Computed values

According to ωB97M-V/SMD//B3LYP-D4 with no outer waters, aqueous [Ni(H2PO4)2(H2O)4] (octahedral, triplet, ligand bound by 2 phosphoryl O, protonated at phosphoryl O ×4; ligand, in any protonation state: phosphate) has a lowest Wiberg bond order from Ni to the ligand's phosphoryl O of 0.17, a highest Wiberg bond order from Ni to the ligand's phosphoryl O of 0.18, a lowest Ni–O(H2O) WBI of 0.16 and a maximum nickel–water bond order (Wiberg) of 0.17.